Simulation summary

## atomic H adsorbed on Si-terminated CoSi2(111) precovered with 6.1 Si per nm², 1.49 nm² cell
rev-vdW-DF2 results
remark: the surface itself rearranges
d_min(H–Si), adsorbate H to surface Si: 1.50 Å